Simulation summary

With ωB97M-V//PBE0-D3(BJ), we obtain for the gas-phase reaction Bi(OtBu)3 + HF → BiF(OtBu)2 + tBuOH (remark: not checked against measurements; the reactants first form a complex; the barrier from the reactants' complex may be much higher) an activation enthalpy at 298 K (one step, from separated reactants) of -40.9 kJ/mol, a Gibbs energy of activation at 298 K and 1 bar (one step, from separated reactants) of 5 kJ/mol, a Gibbs energy of activation at 500 K and 1 bar (one step, from separated reactants) of 37 kJ/mol and a Gibbs energy of activation at 700 K and 1 bar (one step, from separated reactants) of 70 kJ/mol.

With CCSD(T)//PBE0-D3(BJ), we obtain for the gas-phase reaction Ge(OMe)4 + H2O → Ge(OH)(OMe)3 + MeOH (remark: not checked against measurements; the barrier from the reactants' complex may be much higher) an activation enthalpy at 298 K (one step, from separated reactants) of 58.0 kJ/mol.